supported Mg_6 on the bare CoSi2(111) surface terminated by the Si-Co-Si trilayer, most stable three-dimensional or standing geometry by r²SCAN+rVV10 => shortest intracluster Mg–Mg distance 2.99 Å, d_min(Co_surf) 2.60 Å, net spin magnetization of the cluster by Hirshfeld partitioning 0.0 μ_B, energy to detach the cluster from the support with its shape held frozen (positive if bound) 11.37 eV
Mg_3 on O-terminated TiN(111), O filling every site of the next N layer, most stable horizontal arrangement by r²SCAN+rVV10 (remark: an idealized termination) => shortest intracluster Mg–Mg distance 2.98 Å, d_min(O_surf) 2.01 Å, net spin magnetization of the cluster by Hirshfeld partitioning 0.0 μ_B, energy to detach the cluster from the support with its shape held frozen (positive if bound) 7.08 eV